Computed values

## amorphous SiO₂ surface with an OH density of 4.1 nm⁻², reaction O-H* + Mo(NMe2)4 → O-Mo(NMe2)3* + HNMe2 (Mo(NMe2)4 = tetrakis(dimethylamido)molybdenum) at a full inhibitor layer of (dimethylamino)trimethylsilane (bound by SiMe3(NMe2) + H* → SiC3H9* + C2H7N; 2.8 per nm²), A = 1.45 nm² per cell
ωB97M-V//r2SCAN+rVV10 results
remark: not checked against measurements; from a constrained structure, not a true saddle; one patch of a glass that a learned potential made; the slab has a lower form
transition-state energy relative to the separated reactants: 1.69 eV
activation energy E_a referenced to the adsorbed state: 2.31 eV